Simulation summary

Q: What does RPBE give for asymmetric CSL grain boundary in bcc Mo (Σ = 27, 35.4°, (1 -4 1)/(-11 -4 5)) with an C interstitial (site no. 57 of 67 in order of increasing energy from a machine-learning potential, 0.79 solutes per nm²) (remark: not checked against measurements)?
A: The ΔE_seg (reference: solute at its most stable site in bulk Mo, negative = favourable) is -0.35 eV.